First-principles data

When cubic Cu6InSn (space group Fm-3m) is calculated with GAM, the density of states within about 0.2 eV of the Fermi level is 0.292 states/eV per atom.
We ran PET-OMat-S (machine-learned potential) on monoclinic Sr3CaAu4P4 (space group C2/m) and found that its transverse speed of sound in a polycrystal is 2.144 km/s and its elastic Debye temperature is 249.9 K.
When tetragonal Pb4Sb2O (space group I4/mmm) is calculated with WC, the density of states within about 0.2 eV of the Fermi level is 0.127 states/eV per atom.
We ran MACE-MPA-0 (machine-learned potential) on orthorhombic Ge3Si2C3 (space group Fmm2) and found that its lowest optical phonon at the zone centre (negative if imaginary) is 154.4 cm⁻¹.
We ran HSE06 on monoclinic Zr5Nb (space group C2/m) and found that its density of states within about 0.2 eV of the Fermi level is 1.149 states/eV per atom.
We ran r²SCAN on rhombohedral LaY2Si6 (space group R-3m) and found that its formation energy is -0.58 eV per atom.
When cubic ZnNi2Ga (space group Fm-3m) is calculated with AM05, the calculated band gap is 0.00 eV.
We ran r²SCAN on BaAu2InSn (space group I-4m2) and found that its formation energy is -0.63 eV per atom.